Computed values

compound, space group, system, functional, remark, defect formation enthalpy ΔHf [eV]
Pd, Fm-3m, "neutral C interstitial, 27-atom cell, from the pure elements", PET-MAD-S 1.6 (machine-learned potential), -, 0.6
titanium molybdenum nitride TiMoN2, No. 164, "H_i^{0} defect, in-plane strain: +0.5% biaxial, plane: (0001), cell size: 36 atoms, μi = μi(pure element)", PBE, -, 1.4
Sn2Mo2S7Se, No. 6, "V_Sn^{0} defect (next to 6 S), 24-atom cell, chemical potentials of the pure elements", r2SCAN+rVV10, doubtful: it includes the strain energy of another functional's geometry, 1.4
3R-CuScO2, -, "V_O^{0} defect, 28-atom cell, chemical potentials of the pure elements", SevenNet-0 (machine-learned potential), -, 5.0
Ga10AlInP10As2, No. 1, "P_i^{0} defect, 24-atom cell, chemical potentials of the pure elements", SevenNet-0+D3(BJ) (machine-learned potential), -, 0.9
B3 ZnO, -, "H_i^{0} defect, O-rich limit, 32-atom supercell", MACE-MPA-0 (machine-learned potential), -, 0.8
sodium lithium fluoride Na4LiF5, No. 166, "V_Na^{0} defect (site 1 of 2), 30-atom cell, chemical potentials of the pure elements", SevenNet-0 (machine-learned potential), -, 5.3
scandium aluminum nitride ScAlN2, No. 123, "V_Sc^{0} defect, 32-atom cell, chemical potentials of the pure elements", PBEsol, -, 9.2